Simulation summary

[DFT-r2SCAN] O vacancy in the vicinity of the a-InGaZnO₄/a-SiO₂ interface (model no. 2), 1.8 Å into the amorphous SiO2 from interface 1, total charge 0, reaction: Si-Si + HF → Si-F + H-Si (remark: one path at one site in one model; may include a change elsewhere in the stack; the reactants have a lower arrangement; not checked against measurements): forward reaction barrier = 0.99 eV, energy of the final state relative to the initial state = -2.86 eV